We ran DFT (r2SCAN) on Sn₃CoNi₁₂ in P4/mmm, tetragonal and found that its density of states within about 0.4 eV of the Fermi level is 0.796 states/eV per atom, its spin polarisation near the Fermi level is -42.26 % and its largest spin moment on one atom is 2.161 μB.
We ran DFT-PBEsol on Ti₆TeS in Pm, monoclinic and found that its density of states within about 0.4 eV of the Fermi level is 0.887 states/eV per atom, its highest zone-centre vibration of the computed cell is 379.4 cm⁻¹ and its energy relative to the Amm2 order with 0% unlike pairs is -1.742 meV/atom.
When Ta6O in C2/m (at 9 GPa) is calculated with r²SCAN+SOC, the density of states within about 0.4 eV of the Fermi level is 0.588 states/eV per atom.
When UAl3 in Pm-3m is calculated with DFT (r2SCAN), the density of states within about 0.4 eV of the Fermi level is 0.592 states/eV per atom, the shear modulus (Hill average) is 73.54 GPa, the Young's modulus (Hill average) is 173.6 GPa, the largest spin moment on one atom is 2.300 μB, the Poisson's ratio (Hill average) is 0.180 and the longitudinal speed of sound in a polycrystal is 5.283 km/s.
We ran rVV10 on Ti₂ZrMoS₈ in P2/m, monoclinic and found that its density of states within about 0.4 eV of the Fermi level is 0.421 states/eV per atom, its spin polarisation near the Fermi level is 6.40 % and its largest spin moment on one atom is 0.566 μB.
When Ni2Au3CuSn6 in P-31c (at 4 GPa) is calculated with DFT-PBEsol, the density of states within about 0.4 eV of the Fermi level is 0.376 states/eV per atom.
When V2RuIrRh8 in C2/m (+1.2% shear strain between [100] and [010]) is calculated with DFT (r2SCAN), the density of states within about 0.4 eV of the Fermi level is 0.886 states/eV per atom, the energy relative to the unstrained cell is 1.282 meV/atom and the shear stress is 2.566 GPa.
We ran DFT-PBEsol on HfNi₆Ge₆ in P6/mmm, hexagonal (under biaxial strain of -1.5% in the (0001) plane) and found that its density of states within about 0.4 eV of the Fermi level is 0.590 states/eV per atom, its energy relative to the unstrained cell is 6.547 meV/atom and its mean in-plane stress, positive in tension is -5.179 GPa.
We ran DFT-PBEsol on Hf₄MnGa in P4/mcc, tetragonal and found that its density of states within about 0.4 eV of the Fermi level is 1.200 states/eV per atom.
We ran hybrid DFT (HSE06) on Nb₂WSi₃C₆ in P3m1, trigonal (ε_[11̄00] = +1%, uniaxial) and found that its density of states within about 0.4 eV of the Fermi level is 0.202 states/eV per atom.
We ran mTASK on Mn₅Pt in Cmmm, orthorhombic (+3.38% [001]/[100] shear strain) and found that its density of states within about 0.4 eV of the Fermi level is 0.504 states/eV per atom and its largest spin moment on one atom is 3.956 μB.
We ran DFT-PBEsol on TaNbCo₄ in P3̄m1, trigonal (P3̄m1 atomic arrangement with 62% mixed pairs) and found that its density of states within about 0.4 eV of the Fermi level is 1.433 states/eV per atom, its spin polarisation near the Fermi level is -5.01 %, its largest spin moment on one atom is 0.401 μB and its energy relative to the P63mc order is -0.162 meV/atom.
We ran hybrid DFT (HSE06) on MgAg₂TeSe₄ in Imma, orthorhombic (Imma atomic arrangement with 46% mixed pairs) and found that its density of states within about 0.4 eV of the Fermi level is 0.135 states/eV per atom.
We ran BEEF-vdW on Ga₃B₅N₆Sb₂ in Pm, monoclinic (at 2.5 GPa) and found that its density of states within about 0.4 eV of the Fermi level is 0.149 states/eV per atom.
When Ni₃AuSn₂ in P3m1, trigonal is calculated with DFT-PBEsol, the density of states within about 0.4 eV of the Fermi level is 0.657 states/eV per atom.
We ran hybrid DFT (HSE06) on ZrNbAg₁₂Sb₂ in I4/mmm, tetragonal (constrained to the ZrNbPd₁₂Sb₂ lattice) and found that its density of states within about 0.4 eV of the Fermi level is 0.429 states/eV per atom.
When V₂PdAuS₄ in P3̄1m, trigonal is calculated with DFT-PBEsol, the density of states within about 0.4 eV of the Fermi level is 0.441 states/eV per atom and the energy relative to the P-3m1 order is 2.170 meV/atom.
When SnSi2O4 in Pmc21 is calculated with DFT-PBEsol, the density of states within about 0.4 eV of the Fermi level is 0.127 states/eV per atom.
We ran DFT-PBEsol on ZrTa5B6 in C2/m (+2% biaxial strain in the (001) plane, other dimensions held) and found that its density of states within about 0.4 eV of the Fermi level is 0.218 states/eV per atom, its energy relative to the unstrained cell is 17.25 meV/atom and its mean in-plane stress, positive in tension is 11.05 GPa.
When AlGaSnBi2 in P42/mmc is calculated with AM05, the density of states within about 0.4 eV of the Fermi level is 0.501 states/eV per atom.
We ran r²SCAN+D3(BJ) on WTiMo₂S₈ in Imm2, orthorhombic (uniaxial strain ∥ [001]: +2.4%, transverse dimensions constant) and found that its density of states within about 0.4 eV of the Fermi level is 0.255 states/eV per atom, its energy relative to the unstrained cell is 6.502 meV/atom and its uniaxial stress, positive in tension is 4.925 GPa.
When Li₂Se₂SbPS₂ in Pm, monoclinic (constrained to the Li₂Se₂AsPS₂ lattice) is calculated with DFT-PBEsol, the density of states within about 0.4 eV of the Fermi level is 0.070 states/eV per atom.
When TaNb₃C₄ in P2₁/m, monoclinic (at 3 GPa) is calculated with SCAN, the density of states within about 0.4 eV of the Fermi level is 0.340 states/eV per atom.
We ran SCAN on Ru₃Pd₃Al₅Sn in Cmm2, orthorhombic (under biaxial strain of +1% in the (001) plane) and found that its density of states within about 0.4 eV of the Fermi level is 0.214 states/eV per atom.